Simulation summary

monoclinic Cu2MnSnSSe3 in Cm was studied in r2SCAN, where its formation energy equals -0.53 eV atom⁻¹.
Within DSH, tetragonal Cs2SeCl4Br2 in I4/mmm (biaxial ε∥ = -1.5%, (001) plane) is found to have a computed lowest direct band-gap energy E_dir of 4.258 eV.
MgGa2SnN4 in I-42m was studied in PBEsol, where its Debye temperature from elastic constants equals 532.5 K.
Within PET-OMat-S (machine-learned potential), monoclinic Rh8CoNi in P2/m is found to have a bulk elastic modulus of 219 GPa.
Within rVV10, rhombohedral GeVTe3 in R-3 (lattice parameters set to GeCrTe3 values) is found to have a DOS within ~0.2 eV of EF of 0.781 states/eV per atom, a spin polarization near the Fermi level of 94.30 % and a largest atomic spin magnetic moment of 2.026 Bohr magnetons.
monoclinic PbSi2 in P2/m was studied in LDA, where its mean atomic volume equals 24.5 Å³ per atom.
Within LDA, hexagonal Ti2Sn in P6_3/mmc (under an applied pressure of 4 GPa) is found to have a computed bandgap of 0.00 eV.
Within r²SCAN+D3(BJ), rhombohedral Y2SeH4 in R-3m (lattice parameters set to Y2SH4 values) is found to have a static dielectric constant of 14.9.
AuGaTe2 in I-42d was studied in PBEsol, where its mean atomic volume equals 29.5 Å³ per atom.
Within LDA, β-zirconium nitride bromide (remark: without LO-TO splitting) is found to have a top zone-centre optical mode of 616 cm^-1.
monoclinic W2OF8 in C2/m was studied in r²SCAN+rVV10, where its mean atomic volume equals 15.1 Å³ per atom.
trigonal HfSnSSe3 in P3m1 (under an applied pressure of 1.5 GPa) was studied in r²SCAN+rVV10, where its computed bandgap equals 0.78 eV.
Within HSE06, monoclinic Na3Ir3SeS5 in Cm is found to have an average distance between S and its 3 nearest neighbours of 2.397 Å and an average distance between Se and its 3 nearest neighbours of 2.486 Å.
Within HSE06, tetragonal MgYLu2O in P4/mmm (lattice parameters set to MgYSc2O values) is found to have a DOS within ~0.2 eV of EF of 0.384 states/eV per atom.
Within HSE06+D3, rhombohedral ZrSe2 (zirconium diselenide) in R-3m (biaxial ε∥ = +1.5%, (0001) plane) is found to have a perpendicular strain ε⊥ along the (0001) normal of -0.748 %.
Within r2SCAN, In4GaP4As in Imm2 (on the lattice of In4GaP4Sb) is found to have a mean nearest-neighbour (NN) spacing of 2.557 Å and a mean bond length between the As site and its 4 nearest neighbours of 2.646 Å.